Calculated properties

Task: estimate the LAK ΔSCF on r2SCAN geometries result for an O atom (neighbours Ga at 1.85 Å (which has 4 O), In at 2.08 Å (5 O), In at 2.31 Å (5 O); 2.19 Å from the defect) at an O vacancy (charge +2; the missing O was bonded to 2 In and 2 Ga; nearest metals In at 2.1 Å, Ga at 2.2 Å, In at 2.2 Å, Ga at 2.5 Å and Ga at 3.7 Å) in non-crystalline In-Ga oxide of metal composition In:Ga = 2:1 (remark: not checked against measurements; a learned potential made the glass; without the cell's charged background, about 0.2 eV higher per unit of positive charge).
Answer: core-electron binding energy shift ΔCEBE of O 1s from the O mean in the defect-free film 0.53 eV

Q: What does PBEsol ΔSCF on r2SCAN geometries give for an O atom (bonded to 2 Ti at 2.22 to 2.26 Å, 2 Hf at 2.26 Å and 1 La at 2.44 Å; bonded to the added La; 1.6 Å into the orthorhombic Hf0.5Zr0.5O2 from the electrode's outer plane that the polarization points towards) at La on Ti's site (0.3 Å outside the electrode's outer plane that the polarization points towards) in a stack of TiN(111)/Hf₀.₅Zr₀.₅O₂ (orthorhombic)/TiN(111) + 5.6 O/nm² (remark: atoms' shifts narrowly missed their lab check; one small model of the interface; the oxide has a head-to-head domain wall)?
A: The O 1s BE shift vs. the same atom without the defect is -0.42 eV, the initial-state O 1s binding energy shift relative to the same atom in the defect-free structure is -0.31 eV and the final-state (screening) contribution to the O 1s binding energy shift relative to the same atom in the defect-free structure is -0.11 eV.

Q: What does r2SCAN ΔSCF on HSE06 geometries give for an O atom (bonded to 3 Al at 1.82 to 1.96 Å; 4.5 Å from the defect's centre; 5.3 Å into the amorphous Al2O3 from the interface) at an O vacancy (charge 0; 5.1 Å into the amorphous Al2O3 from the interface) in a stack of amorphous Al₂O₃/amorphous InGaZn₄O₇ heterostructure (remark: atoms' shifts narrowly missed their lab check; one small model of the interface)?
A: The ΔBE(O 1s) vs. the interior mean of defect-free amorphous Al₂O₃ is -0.03 eV.

Q: What does LAK ΔSCF on r2SCAN geometries give for an O atom (neighbours Ga at 1.84 Å (which has 4 O), In at 2.11 Å (3 O), In at 2.13 Å (5 O); 1.97 Å from the defect) at an O vacancy with one H 3.4 Å away (charge -1; as H on metal; the missing O was bonded to 3 In and 1 Ga; the metals nearest to the vacant site are In at 1.5 Å, In at 2.0 Å, Ga at 2.2 Å, In at 3.3 Å and Ga at 3.6 Å) in non-crystalline In-Ga oxide of metal composition In:Ga = 1:1 (remark: not checked against measurements; a learned potential made the glass; metals trap two of the electrons, and in HSE06 such forms are almost never as stable as charge +1; without the cell's charged background, about 0.2 eV higher per unit of positive charge)?
A: The core-electron binding energy shift ΔCEBE of O 1s from the O mean in the defect-free film is -0.33 eV.

Task: estimate the r2SCAN ΔSCF result for an O atom (neighbours Ga at 1.82 Å (which has 3 O), Ga at 1.91 Å (4 O), Zn at 1.96 Å (4 O); 2.69 Å from the defect) at an O vacancy with one H 2.2 Å away (charge -1; as H on metal; the missing O was bonded to 3 Ga; the metals nearest to the vacant site are Ga at 1.6 Å, Ga at 1.6 Å, Ga at 2.5 Å, Ga at 3.2 Å and Ga at 3.3 Å) in amorphous In-Ga-Zn oxide (In:Ga:Zn = 1:3:2) (remark: not checked against measurements; a learned potential made the glass; metals trap two of the electrons, and in HSE06 such forms are almost never as stable as charge +1; without the cell's charged background, about 0.2 eV higher per unit of positive charge).
Answer: core-electron binding energy shift ΔCEBE of O 1s from the O mean in the defect-free film -0.56 eV

Task: estimate the LAK ΔSCF on r2SCAN geometries result for an O atom (neighbours Ga at 1.88 Å (which has 4 O), Ga at 1.93 Å (5 O), Ga at 1.95 Å (5 O); 2.73 Å from the defect) at an O vacancy holding two H (charge 0; as two H on metals; the missing O was bonded to 1 In and 2 Ga; nearest metals Ga at 1.6 Å, Ga at 2.1 Å, In at 2.4 Å, Ga at 3.2 Å and Ga at 3.6 Å) in amorphous In-Ga oxide (In:Ga = 1:5) (remark: not checked against measurements; a learned potential made the glass).
Answer: core-electron binding energy shift ΔCEBE of O 1s from the O mean in the defect-free film -0.71 eV

Q: What does HSE06 ΔSCF on r2SCAN geometries give for La on Hf's site next to P on Si's site in HfSiO4 (I41/amd) (charge -2, atom: O with 1 P at 1.57 Å, 1 Hf at 2.22 Å and 1 La at 2.34 Å, 1.5 Å from the defect) (remark: such values missed their lab check)?
A: The O 1s core-electron binding energy shift (ΔCEBE) relative to the pristine lattice is -0.57 eV.

Q: What does r2SCAN ΔSCF on r2SCAN+rVV10 geometries give for an O atom (bonded to 2 O) of intact adsorbed O3 on fluorinated monoclinic HfO2(-111), with 18.3 F per nm² (coverage 0.76 per nm²) (remark: not checked against measurements; the surface is metastable, as it has a lower form; less sure, as electrons probably drifted into a level that the hole pulls down; functionals disagree widely)?
A: The O 1s core-level shift relative to O bonded to 2 O in gas-phase O₃ is -2.17 eV and the screening contribution to the O 1s CLS vs. O bonded to 2 O in gas-phase O₃ is -3.70 eV.

Task: estimate the LAK ΔSCF on r2SCAN geometries result for an O atom (neighbours Ga at 1.85 Å (which has 4 O), Ga at 1.96 Å (5 O), Zn at 2.01 Å (4 O), Ga at 2.18 Å (5 O)) in non-crystalline Ga-Zn oxide of metal composition Ga:Zn = 1:1 (sample 5, generated by quenching, no defect introduced) (remark: not checked against measurements; a learned potential made the glass).
Answer: core-electron binding energy shift ΔCEBE of O 1s from the O mean in the defect-free film 0.24 eV

Task: estimate the HSE06 ΔSCF on r2SCAN geometries result for an O atom (neighbours Ga at 1.88 Å (which has 4 O), Zn at 1.90 Å (3 O), Zn at 1.94 Å (4 O), Zn at 2.31 Å (5 O); 2.48 Å from the defect) at an O vacancy holding one H (charge +1; as H on metal; the missing O was bonded to 1 Ga and 2 Zn; nearest metals Ga at 1.7 Å, Zn at 2.0 Å, Zn at 2.1 Å, Ga at 3.0 Å and Zn at 3.4 Å) in non-crystalline Ga-Zn oxide of metal composition Ga:Zn = 1:2 (remark: not checked against measurements; a learned potential made the glass; without the cell's charged background, about 0.2 eV higher per unit of positive charge).
Answer: core-electron binding energy shift ΔCEBE of O 1s from the O mean in the defect-free film 0.32 eV

Q: What does PBEsol ΔSCF on r2SCAN geometries give for the yttrium–sodium complex (Y(Sn)–Na(Sn)) in α-tin(II) oxide (P4/nmm, No. 129) (charge 0, atom: O with 2 Sn at 2.15 to 2.16 Å, 1 Y at 2.16 Å and 1 Na at 2.34 Å, 2.2 Å from the defect) (remark: such values missed their lab check)?
A: The O 1s core-electron binding energy shift (ΔCEBE) relative to the pristine lattice is -0.28 eV.

Q: What does HSE06 ΔSCF on r2SCAN geometries give for Ge on Y's site next to Hf on Y's site in cubic Y2O3 (Ia-3) (charge -2, on the Y site with 6 O at 2.28 Å and the Y site with 6 O at 2.25 to 2.33 Å, atom: O with 1 Hf at 1.97 Å and 2 Y at 2.20 to 2.31 Å, 2.0 Å from the defect) (remark: such values missed their lab check)?
A: The O 1s core-electron binding energy shift (ΔCEBE) relative to the pristine lattice is -1.00 eV.

Q: What does LAK ΔSCF on r2SCAN geometries give for an O atom (of a hydroxyl; neighbours Zn at 1.93 Å (which has 5 O), In at 2.08 Å (6 O); H at 0.996 Å; 1.0 Å from the defect) at interstitial H (charge +1; as a hydroxyl; nearest metals In at 2.6 Å, In at 2.6 Å, Zn at 2.7 Å, In at 2.8 Å and In at 3.3 Å) in amorphous multicomponent oxide with In, Ga and Zn cations in a mole ratio of 10:1:1 (remark: a learned potential made the glass; without the cell's charged background, about 0.2 eV higher per unit of positive charge)?
A: The core-electron binding energy shift ΔCEBE of O 1s from the O mean in the defect-free film is 1.01 eV.

Q: What does r2SCAN ΔSCF on HSE06 geometries give for an O atom (bonded to 1 P at 1.66 Å and 1 Si at 1.68 Å with an angle of 148°; bonded to the added P; at the interface) at a Si dangling bond (backed by two Si and one O) with P in place of the Si (charge 0; 0.4 Å into the Si from the interface) in a stack of HfO₂/Si(001) (remark: atoms' shifts narrowly missed their lab check; one small model of the interface)?
A: The O 1s BE shift vs. the same atom without the defect is 0.13 eV.